DFT results

Task: estimate the DFT (PBEsol) result for tetragonal Mn4WNb5 in P4/mmm.
Answer: lattice constant a 3.066 Å, c 15.38 Å, theoretical density 9.968 g cm⁻³, mean nearest-neighbour (NN) spacing 2.649 Å and minimum distance between any two atoms 2.637 Å